Simulation summary

When Cr6Ti7 (No. 166) is calculated with OFR2, the density of states within about 0.4 eV of the Fermi energy is 1.248 states/eV per atom. When a neutral nickel vacancy defect in NiBa4 (No. 43) (30 atoms per supercell) is calculated with PBEsol, the density of states within about 0.4 eV of the Fermi energy is 1.077 states/eV per atom. We ran BEEF-vdW on substitutional zirconium on the vanadium site (site 1 of 4) in V4CaO10 (No. 6) (1/8 substitution) and found that its density of states within about 0.4 eV of the Fermi energy is 0.211 states/eV per atom and its maximum site-projected spin moment is 0.732 μB. When Pd20Te7 (No. 148) is calculated with r2SCAN, the density of states within about 0.4 eV of the Fermi energy is 0.424 states/eV per atom. When substitutional bismuth on the tin site (site 1 of 3) in Sn4Pd3IrCa2 (No. 115) (1/16 substitution) is calculated with PBEsol, the density of states within about 0.4 eV of the Fermi energy is 0.465 states/eV per atom. We ran r²SCAN+D3(BJ)-ATM on SnYLa2 (No. 123) and found that its density of states within about 0.4 eV of the Fermi energy is 1.145 states/eV per atom. When substitutional silicon on the carbon site (next to 3 Ta and 3 Ti) in AlTaTi2C2 (No. 164) (1/16 substitution) is calculated with r2SCAN, the density of states within about 0.4 eV of the Fermi energy is 0.327 states/eV per atom. When RuAsO4 (I41md) is calculated with PBEsol, the density of states within about 0.4 eV of the Fermi energy is 0.394 states/eV per atom. We ran PBEsol on a neutral rhodium vacancy defect (14-fold site) in AuRh4Ti3 (No. 166) (32 atoms per supercell) and found that its density of states within about 0.4 eV of the Fermi energy is 0.670 states/eV per atom. We ran HSEsol on a neutral indium antisite on the iridium site (14-fold site) in In4RhIr3 (No. 139) (32 atoms per supercell) and found that its density of states within about 0.4 eV of the Fermi energy is 0.406 states/eV per atom. We ran HSE12 on Pt6Sr2BSb (No. 166) and found that its density of states within about 0.4 eV of the Fermi energy is 0.240 states/eV per atom. When Pd4HfSc3 (No. 166) is calculated with OFR2, the density of states within about 0.4 eV of the Fermi energy is 0.740 states/eV per atom.